First-principles data

According to GW (G0W0@PBE), Cd2Ga2O5 [P-3m1] (at 6 GPa) has a calculated VBM–CBM gap of 1.56 eV.